Computed values

At the r2SCAN level, monoclinic Co3Se4 shows a calculated band gap of 0.00 eV. At the r2SCAN level, Mg3Mo in Cmcm shows a magnetization M of 0.00 μB per atom. According to r2SCAN, Sr2SnWO6 in P63/mcm has a D_calc of 4.89 g/cm³, a formation energy with respect to competing phases of 307 meV/atom and an E_coh of 5.56 eV atom⁻¹. According to r2SCAN, Zr2GeN4 in P212121 has a magnetization M of 0.00 μB per atom.